DFT results

r²SCAN gives ScAg2YSe4 (P2/m) an electron density-of-states effective mass of 2.0 m_e, a Nc at 300 K of 7e+19 cm⁻³, a splitting between the lowest and second-lowest conduction bands of 0.01 eV, a hole eff. mass of 0.40 m_e, a hole density-of-states effective mass of 0.54 m_e and a 300 K effective density of valence-band states NV of 1e+19 cm⁻³.
r2SCAN+rVV10 predicts that PuLi2NaBr6 (R3) has an electron density-of-states effective mass of 24 m_e, a Nc at 300 K of 3e+21 cm⁻³, a separation between the lowest conduction band and the next one of the same spin of 0.00 eV, an energy distance to the bottom of the conduction band of opposite spin of 1.67 eV, a hole density-of-states effective mass of 26 m_e and a 300 K effective density of valence-band states NV of 3.3e+21 cm⁻³.
r²SCAN predicts that YAgS2 (P-421m) has an electron density-of-states effective mass of 0.51 m_e, a Nc at 300 K of 9.1e+18 cm⁻³, a splitting between the lowest and second-lowest conduction bands of 0.19 eV, a hole eff. mass of 0.71 m_e, a hole density-of-states effective mass of 0.69 m_e and a 300 K effective density of valence-band states NV of 1.4e+19 cm⁻³.
r²SCAN predicts that gallium(III) sulfide (P21/c) has an electron density-of-states effective mass of 1.0 m_e, a Nc at 300 K of 2.7e+19 cm⁻³, a splitting between the lowest and second-lowest conduction bands of 0.05 eV, a hole eff. mass of 1.4 m_e, a hole density-of-states effective mass of 1.5 m_e and a 300 K effective density of valence-band states NV of 4.5e+19 cm⁻³.
r²SCAN predicts that CuGeON (Pmc21) has an electron density-of-states effective mass of 0.53 m_e, a Nc at 300 K of 9.7e+18 cm⁻³, a splitting between the lowest and second-lowest conduction bands of 1.03 eV, a hole eff. mass of 1.2 m_e, a hole density-of-states effective mass of 2.1 m_e and a 300 K effective density of valence-band states NV of 7.9e+19 cm⁻³.
r²SCAN predicts that W4ZnCu3O16 (P1) has an electron density-of-states effective mass of 13 m_e, a Nc at 300 K of 1.1e+21 cm⁻³, a separation between the lowest conduction band and the next one of the same spin of 0.07 eV, a hole eff. mass of 6.3 m_e, a hole density-of-states effective mass of 5.9 m_e and a 300 K effective density of valence-band states NV of 3.6e+20 cm⁻³.
r²SCAN gives Ac2LiCsO4 (Cmcm) an electron density-of-states effective mass of 0.80 m_e, a Nc at 300 K of 1.8e+19 cm⁻³, a splitting between the lowest and second-lowest conduction bands of 0.24 eV, a hole eff. mass of 3.1 m_e, a hole density-of-states effective mass of 6.6 m_e and a 300 K effective density of valence-band states NV of 4.2e+20 cm⁻³.
r²SCAN gives Pb2LiK3O6 (C2/m) an electron density-of-states effective mass of 0.42 m_e, a Nc at 300 K of 6.8e+18 cm⁻³, a splitting between the lowest and second-lowest conduction bands of 2.34 eV, a hole eff. mass of 4.0 m_e, a hole density-of-states effective mass of 15 m_e and a 300 K effective density of valence-band states NV of 1.4e+21 cm⁻³.
HSE06 + SOC gives silver(I) fluoride (Pm-3m) an electron density-of-states effective mass of 0.36 m_e, a Nc at 300 K of 5.4e+18 cm⁻³, a hole eff. mass of 3.0 m_e, a hole density-of-states effective mass of 4.3 m_e and a 300 K effective density of valence-band states NV of 2.2e+20 cm⁻³.
r2SCAN+U predicts that Li2NiMnP2O8 (P21/m) has an electron density-of-states effective mass of 14 m_e, a Nc at 300 K of 1.4e+21 cm⁻³, a separation between the lowest conduction band and the next one of the same spin of 0.19 eV, a hole density-of-states effective mass of 19 m_e, a 300 K effective density of valence-band states NV of 2e+21 cm⁻³ and an E(VB) − E(VB−1) in the spin channel of the valence-band maximum of 0.12 eV.
r2SCAN+rVV10 predicts that CaGe3Se4 (Pm) has an electron density-of-states effective mass of 1.4 m_e, a Nc at 300 K of 4.1e+19 cm⁻³, a splitting between the lowest and second-lowest conduction bands of 0.06 eV, a hole eff. mass of 0.21 m_e, a hole density-of-states effective mass of 0.20 m_e and a 300 K effective density of valence-band states NV of 2.2e+18 cm⁻³.
r2SCAN+U gives CoZnCa4Si4O14 (P-4) an electron density-of-states effective mass of 0.34 m_e, a Nc at 300 K of 4.9e+18 cm⁻³, a separation between the lowest conduction band and the next one of the same spin of 0.63 eV, an energy distance to the bottom of the conduction band of opposite spin of 0.05 eV, a hole eff. mass of 19 m_e and a hole density-of-states effective mass of 8.5 m_e.
r²SCAN gives Cs3In3P4O16 (C2/c) an electron density-of-states effective mass of 0.51 m_e, a Nc at 300 K of 9.1e+18 cm⁻³, a splitting between the lowest and second-lowest conduction bands of 1.23 eV, a hole density-of-states effective mass of 19 m_e, a 300 K effective density of valence-band states NV of 2.1e+21 cm⁻³ and an E(VB) − E(VB−1) of 0.00 eV.
r2SCAN+rVV10 predicts that CdPbSr2Cl8 (P2/m) has an electron density-of-states effective mass of 1.9 m_e, a Nc at 300 K of 6.4e+19 cm⁻³, a splitting between the lowest and second-lowest conduction bands of 0.12 eV, a hole eff. mass of 1.6 m_e, a hole density-of-states effective mass of 1.7 m_e and a 300 K effective density of valence-band states NV of 5.5e+19 cm⁻³.
r2SCAN+rVV10 predicts that Li3N12H36AsSe4 (I-43m) has an electron density-of-states effective mass of 8.7 m_e, a Nc at 300 K of 6.5e+20 cm⁻³, a splitting between the lowest and second-lowest conduction bands of 1.21 eV, a hole density-of-states effective mass of 44 m_e, a 300 K effective density of valence-band states NV of 7.4e+21 cm⁻³ and an E(VB) − E(VB−1) of 0.00 eV.
r²SCAN gives Cs2RbKV2O7 (C2/m) an electron density-of-states effective mass of 4.1 m_e, a Nc at 300 K of 2.1e+20 cm⁻³, a splitting between the lowest and second-lowest conduction bands of 0.05 eV, a hole eff. mass of 14 m_e, a hole density-of-states effective mass of 17 m_e and a 300 K effective density of valence-band states NV of 1.7e+21 cm⁻³.
r2SCAN+rVV10 gives Fr2TlGaCl6 (Fm-3m) an electron density-of-states effective mass of 0.98 m_e, a Nc at 300 K of 2.4e+19 cm⁻³, a splitting between the lowest and second-lowest conduction bands of 2.76 eV, a hole eff. mass of 0.78 m_e, a hole density-of-states effective mass of 2.7 m_e and a 300 K effective density of valence-band states NV of 1.1e+20 cm⁻³.
r2SCAN+rVV10 gives C9H11N3O4 (P21) an electron density-of-states effective mass of 6.4 m_e, a Nc at 300 K of 4.1e+20 cm⁻³, a splitting between the lowest and second-lowest conduction bands of 0.00 eV, a hole eff. mass of 7.1 m_e, a hole density-of-states effective mass of 7.2 m_e and a 300 K effective density of valence-band states NV of 4.8e+20 cm⁻³.
r²SCAN predicts that Cu2Nb8O21 (C2/m) has an electron density-of-states effective mass of 3.9 m_e, a Nc at 300 K of 2e+20 cm⁻³, a splitting between the lowest and second-lowest conduction bands of 0.13 eV, a hole eff. mass of 8.0 m_e, a hole density-of-states effective mass of 13 m_e and a 300 K effective density of valence-band states NV of 1.2e+21 cm⁻³.
r²SCAN gives Ac2InS5H (Cmc21) an electron density-of-states effective mass of 0.34 m_e, a Nc at 300 K of 5e+18 cm⁻³, a splitting between the lowest and second-lowest conduction bands of 0.59 eV, a hole eff. mass of 1.3 m_e, a hole density-of-states effective mass of 1.3 m_e and a 300 K effective density of valence-band states NV of 3.9e+19 cm⁻³.
r²SCAN predicts that Cu3In2(PO4)4 (P21/c) has an electron density-of-states effective mass of 10 m_e, a Nc at 300 K of 8.2e+20 cm⁻³, a separation between the lowest conduction band and the next one of the same spin of 0.02 eV, a hole eff. mass of 5.7 m_e, a hole density-of-states effective mass of 5.5 m_e and a 300 K effective density of valence-band states NV of 3.2e+20 cm⁻³.
r2SCAN+rVV10 predicts that CsRbGeSe3 (C2/m) has an electron density-of-states effective mass of 1.2 m_e, a Nc at 300 K of 3.4e+19 cm⁻³, a splitting between the lowest and second-lowest conduction bands of 0.64 eV, a hole eff. mass of 2.3 m_e, a hole density-of-states effective mass of 2.5 m_e and a 300 K effective density of valence-band states NV of 9.9e+19 cm⁻³.
r2SCAN+rVV10 predicts that C12H12O2S (P1) has an electron density-of-states effective mass of 5.9 m_e, a Nc at 300 K of 3.6e+20 cm⁻³, a splitting between the lowest and second-lowest conduction bands of 0.28 eV, a hole eff. mass of 8.8 m_e, a hole density-of-states effective mass of 10 m_e and a 300 K effective density of valence-band states NV of 8.2e+20 cm⁻³.
r2SCAN+rVV10 gives SrBa2As2 (P21/c) an electron density-of-states effective mass of 1.9 m_e, a Nc at 300 K of 6.5e+19 cm⁻³, a splitting between the lowest and second-lowest conduction bands of 0.00 eV, a hole eff. mass of 1.8 m_e, a hole density-of-states effective mass of 1.9 m_e and a 300 K effective density of valence-band states NV of 6.8e+19 cm⁻³.